## non-crystalline lanthanum silicon oxynitride (Si/(La+Si) = 0.35, N/(N+O) = 0.12)
r2SCAN meta-GGA results
remark: a learned potential made the glass
form. energy: -3.208 eV atom⁻¹

## non-crystalline Te0.65Ge0.35
r2SCAN+D3 results
remark: a learned potential made the glass
form. energy: 0.052 eV atom⁻¹

## non-crystalline Si0.49La0.38Al0.13O1.75
r2SCAN meta-GGA results
remark: a learned potential made the glass
form. energy: -3.284 eV atom⁻¹

## non-crystalline silicon scandium oxynitride (Sc/(Si+Sc) = 0.29, N/(N+O) = 0.11)
r2SCAN meta-GGA results
remark: a learned potential made the glass
form. energy: -2.859 eV atom⁻¹

## non-crystalline silicon strontium oxynitride (Sr/(Si+Sr) = 0.05, N/(N+O) = 0.13)
r2SCAN meta-GGA results
remark: a learned potential made the glass
form. energy: -2.632 eV atom⁻¹

## amorphous Ge28Se55.4Te16.6
r2SCAN+D3 results
remark: a learned potential made the glass
form. energy: -0.126 eV atom⁻¹

## non-crystalline Si0.63La0.37O1.81
r2SCAN meta-GGA results
remark: a learned potential made the glass
form. energy: -3.225 eV atom⁻¹

## non-crystalline S0.447Te0.323Ge0.23
r2SCAN+D3 results
remark: a learned potential made the glass
form. energy: -0.134 eV atom⁻¹

## non-crystalline Si0.94Y0.06O1.97
r2SCAN meta-GGA results
remark: a learned potential made the glass
form. energy: -2.967 eV atom⁻¹

## non-crystalline silicon aluminum yttrium oxynitride (Al/(Si+Al+Y) = 0.33, Y/(Si+Al+Y) = 0.18, N/(N+O) = 0.08)
r2SCAN meta-GGA results
remark: a learned potential made the glass
form. energy: -2.961 eV atom⁻¹

## non-crystalline Si0.7Ta0.3O2.15
r2SCAN meta-GGA results
remark: a learned potential made the glass
form. energy: -2.921 eV atom⁻¹

## amorphous Ge13Ga9Te78
r2SCAN+D3 results
remark: a learned potential made the glass
form. energy: -0.008 eV atom⁻¹

## non-crystalline Te0.43As0.27Ge0.2Si0.1
r2SCAN+D3 results
remark: a learned potential made the glass
form. energy: 0.070 eV atom⁻¹

## non-crystalline magnesium silicon oxynitride (Si/(Mg+Si) = 0.5, N/(N+O) = 0.12)
r2SCAN meta-GGA results
remark: a learned potential made the glass
form. energy: -2.681 eV atom⁻¹

## non-crystalline Al0.46Si0.32Sr0.22O1.55
r2SCAN meta-GGA results
remark: a learned potential made the glass
form. energy: -3.131 eV atom⁻¹

## non-crystalline silicon tantalum aluminum oxynitride (Ta/(Si+Ta+Al) = 0.38, Al/(Si+Ta+Al) = 0.17, N/(N+O) = 0.38)
r2SCAN meta-GGA results
remark: a learned potential made the glass
form. energy: -2.127 eV atom⁻¹

## non-crystalline silicon yttrium tantalum oxynitride (Y/(Si+Y+Ta) = 0.36, Ta/(Si+Y+Ta) = 0.16, N/(N+O) = 0.34)
r2SCAN meta-GGA results
remark: a learned potential made the glass
form. energy: -2.552 eV atom⁻¹

## non-crystalline Ge0.39S0.353Sb0.19Se0.067
r2SCAN+D3 results
remark: a learned potential made the glass
form. energy: -0.093 eV atom⁻¹

## non-crystalline silicon aluminum oxynitride (Al/(Si+Al) = 0.27, N/(N+O) = 0.2)
r2SCAN meta-GGA results
remark: a learned potential made the glass
form. energy: -2.515 eV atom⁻¹

## non-crystalline Al0.56Si0.44O1.72
r2SCAN meta-GGA results
remark: a learned potential made the glass
form. energy: -2.999 eV atom⁻¹

## non-crystalline magnesium silicon tantalum oxynitride (Si/(Mg+Si+Ta) = 0.4, Ta/(Mg+Si+Ta) = 0.15, N/(N+O) = 0.08)
r2SCAN meta-GGA results
remark: a learned potential made the glass
form. energy: -2.769 eV atom⁻¹

## non-crystalline Si0.47Mg0.31Y0.22O1.58
r2SCAN meta-GGA results
remark: a learned potential made the glass
form. energy: -3.140 eV atom⁻¹

## non-crystalline Al0.55Si0.45O1.72
r2SCAN meta-GGA results
remark: a learned potential made the glass
form. energy: -2.996 eV atom⁻¹

## non-crystalline Ta0.4Si0.35Al0.19Sr0.06O2.04
r2SCAN meta-GGA results
remark: a learned potential made the glass
form. energy: -2.996 eV atom⁻¹

## non-crystalline Si0.85La0.15O1.93
r2SCAN meta-GGA results
remark: a learned potential made the glass
form. energy: -3.034 eV atom⁻¹

## non-crystalline silicon aluminum oxynitride (Al/(Si+Al) = 0.34, N/(N+O) = 0.07)
r2SCAN meta-GGA results
remark: a learned potential made the glass
form. energy: -2.793 eV atom⁻¹

## non-crystalline Si0.64Ta0.36O2.18
r2SCAN meta-GGA results
remark: a learned potential made the glass
form. energy: -2.923 eV atom⁻¹

## amorphous Mg57Si43 oxide
r2SCAN meta-GGA results
remark: a learned potential made the glass
form. energy: -2.924 eV atom⁻¹

## non-crystalline Al0.72Si0.2La0.08O1.6
r2SCAN meta-GGA results
remark: a learned potential made the glass
form. energy: -3.143 eV atom⁻¹

## non-crystalline Te0.512Ge0.27Se0.098Ga0.06Si0.06
r2SCAN+D3 results
remark: a learned potential made the glass
form. energy: -0.050 eV atom⁻¹

## non-crystalline Si0.73Al0.2Ta0.07O1.94
r2SCAN meta-GGA results
remark: a learned potential made the glass
form. energy: -2.938 eV atom⁻¹

## non-crystalline Te0.383S0.277Ge0.2Si0.14
r2SCAN+D3 results
remark: a learned potential made the glass
form. energy: -0.191 eV atom⁻¹